Calculations on rhombohedral In$_{2}$O$_{3}$ (-3% uniaxial deformation along [1-100]) with BLYP (remark: doubtful) yield a directional harmonic mean hole mass ⟨1/m$_{h}$*⟩⁻¹ of 1.408 m_0.

With SCAN, we obtain for MgSnF$_{6}$ in P-31c (remark: doubtful: it includes the strain energy of another functional's geometry) a formation energy per atom of -3.15 eV per atom.

With DFT (PBEsol), we obtain for VHfS$_{4}$ in I-4 a cell volume per atom of 24.2 Å3/atom.

Calculations on AgCu$_{2}$VSe$_{4}$ in P-42m with DFT (PBEsol) yield a formation energy per atom of -0.41 eV per atom.

Calculations on CoGaAl in P4$_{2}$/mmc (uniaxial strain ∥ [001]: +3%, transverse dimensions constant) with LDA (VWN) yield a mean density of states in a window of roughly ±0.2 eV centred on E$_{F}$ of 0.537 states/eV per atom.

With r2SCAN meta-GGA, we obtain for Cd2Sn2STe3 in Pmmm a formation energy per atom of -0.36 eV per atom.

With r2SCAN meta-GGA, we obtain for MnPtS$_{2}$ in R-3m (AFM, alternating (0001) planes) a magnetic moment per atom of 0.00 μB/atom.

Calculations on HfInSn in Cmcm with DFT (PBEsol) yield a cell volume per atom of 21.7 Å3/atom.

With AM05, we obtain for Y$_{2}$Hf$_{3}$TiRh$_{6}$ in I4mm a mean density of states in a window of roughly ±0.4 eV centred on E$_{F}$ of 0.776 states/eV per atom.

With rVV10, we obtain for C$_{5}$FeO$_{5}$ in C2/c (at 1.5 GPa) a computed bandgap of 3.28 eV.

With r2SCAN meta-GGA, we obtain for HfNb$_{6}$C$_{2}$N$_{5}$ in Imm2 a cell volume per atom of 11.1 Å3/atom.

With HSE06+D3(BJ), we obtain for TeSe$_{2}$ in Pa-3 a computed bandgap of 0.00 eV.

With OFR2, we obtain for Cr2Pd3Pt5 in Pm (spins alternating (001) planes) a cell volume per atom of 14.5 Å3/atom.

With HSE06+D3, we obtain for C$_{5}$H$_{4}$O$_{3}$ in P2$_{1}$/c (at 2 GPa) a computed bandgap of 4.53 eV.

With DFT (PBEsol), we obtain for Sc$_{3}$CoIn$_{2}$ in P4/mmm (at 10 GPa) (remark: doubtful: differences from other cells or methods may come from unequal k-meshes, smearings or other settings) a magnetocrystalline anisotropy energy (positive for an easy axis) of 0.000 meV/atom and a magnetocrystalline anisotropy energy density (positive for an easy axis) of 0.004 MJ/m³.

In experiments on CdSiAs2 (I-42d), the band gap is 1.55 eV (chalcopyrite, at Γ). Calculations on chalcopyrite CdSiAs2 in I-42d with sX-LDA yield a computed bandgap of 1.13 eV.